First-principles data

crystal	space group	theory	remark	calculated energy band gap [eV]
rhombohedral Cu4 P10 Si1	R3m, no. 160	HSE06	-	0.00
orthorhombic Ho2 La1 O7 Ta1	Cmcm, no. 63	r2SCAN	4f levels left out	4.18